DFT results

Fe2MnNi (Pmmm, No. 47) by PBE (remark: doubtful) -> DOS near EF (about ±0.2 eV) 0.926 states/eV per atom, avg. Fermi velocity vF 2.940 10⁵ m/s, spin polarisation in the vicinity of the Fermi level -14.72 %, largest on-site spin moment 2.185 μ_B
ordered Hf0.5Ti0.5Si(010) (P21/m, No. 11), 9.3 Å thick by PBEsol -> DOS near EF (about ±0.2 eV) 0.481 states/eV per atom